Calculated properties

Calculations on gas-phase dissociative attachment (e + Ir(C₂H₄)(CO) → C₂H₄ + Ir(CO)⁻) with PBE0-D3(BJ)//ωB97X-D3(BJ) (remark: not checked against measurements; includes a large, rough spin-orbit shift) yield a thermochemical threshold at 0 K of 0.57 eV.

With scalar-relativistic MP2, we obtain for an isolated system of one neutral chlorine atom and one neutral potassium atom (lowest-energy electronic solution found, vs. two non-interacting atoms) (remark: not checked against measurements) an interatomic potential at 0.45 Å of 1019.0 eV, an interatomic potential at 0.5 Å of 769.7 eV, an interatomic potential at 0.6 Å of 472.9 eV, an interatomic potential at 0.7 Å of 312.8 eV, an interatomic potential at 0.8 Å of 207.3 eV and an interatomic potential at 0.9 Å of 134.8 eV.